{"formula": "NiMoP2", "sg": "P6_3/mmc", "xc": "r²SCAN", "DOS near EF (about ±0.2 eV) [states/eV per atom]": 0.284}
{"formula": "C5Si", "sg": "P3m1", "case": "neutral carbon self-interstitial (C_i), in-plane biaxial strain of +0.75%, (0001) orientation (pseudocubic {111}), 54-atom simulation cell", "xc": "PBE+D3(BJ)", "theoretical widest band gap in the vicinity of the Fermi level [eV]": 0.663, "theoretical ε(lowest unoccupied) − ε(highest occupied) [eV]": 0.000}
{"formula": "NbSSe", "sg": "R3m", "xc": "LDA", "remark": "doubtful: it includes the strain energy of another functional's geometry", "ΔHf [eV atom⁻¹]": -1.11}
{"formula": "ordered InSe0.5S0.5", "sg": "Cm", "xc": "PBE+D3(BJ)", "average interlayer distance d [Å]": 8.168}
{"formula": "Y2HfGeO7", "sg": "Cm", "case": "(010) slab, film 9.3 angstroms in thickness", "xc": "GGA-PBEsol", "CBM depth below vacuum [eV]": 2.08}
{"formula": "trirutile MgTa2O6", "case": "substitutional iridium on the tantalum site (IrTa), site fraction 1/8", "xc": "GGA-PBEsol", "remark": "doubtful", "largest single-site spin moment (m_max) [Bohr magnetons]": 1.053}
{"formula": "Al3P2As", "sg": "P3m1", "case": "substitutional antimony on the arsenic site (SbAs), site fraction 1/4", "xc": "PET-OMat-S (machine-learned potential)", "substitution energy E_sub [eV]": 1.12}
{"formula": "Al3In2GaSe6", "case": "two-dimensional structure", "xc": "PBE+D3(BJ)", "remark": "doubtful", "valence band maximum below the vacuum level [eV]": 5.46}
{"formula": "ordered Mg0.75Cd0.25Cu2", "sg": "P-4m2", "xc": "r²SCAN", "ΔHf [eV atom⁻¹]": -0.10}
{"formula": "Hg2In", "sg": "I4/mmm", "case": "(100) surface, 3.7 Å film", "xc": "LDA (VWN)", "DOS near EF (about ±0.2 eV) [states/eV per atom]": 0.569}
{"formula": "Tl5InI6", "case": "sheet", "xc": "GGA-PBEsol", "remark": "doubtful: it includes the strain energy of another functional's geometry", "ΔE_mix vs. isostructural 2D InI and 2D TlI [meV per atom]": 0.461}
{"formula": "Li2Pt3B", "sg": "P4_332", "case": "(001) slab, film 8.4 angstroms in thickness", "xc": "GGA-PBEsol", "DOS near EF (about ±0.2 eV) [states/eV per atom]": 0.339}
{"formula": "ordered Hf0.25Zr0.5Ti0.25N", "sg": "P4/mmm", "case": "neutral antisite hafnium on the titanium sublattice (HfTi), supercell size: 32 atoms", "xc": "GGA-PBE", "DOS near EF (about ±0.4 eV) [states/eV per atom]": 0.353}
{"formula": "GeSb2Se2Te2", "sg": "R3m", "case": "two-dimensional structure, layer count 2", "xc": "r2SCANh", "remark": "doubtful: the step to a band edge, which was taken from another method's bands, may not hold here", "theoretical Eg [eV]": 0.00}
{"formula": "antifluorite Li2Te", "sg": "Fm-3m", "case": "(111) surface, 7.4 Å film", "xc": "PET-MAD-S 1.6+D3(BJ) (machine-learned potential)", "E_surf [J m-2]": 0.39}
{"formula": "L12 Fe3Pt", "sg": "Pm-3m", "case": "(111) surface, 8.5 Å film", "xc": "revPBE", "remark": "doubtful: it includes the strain energy of another functional's geometry", "E_surf [J m-2]": 1.88}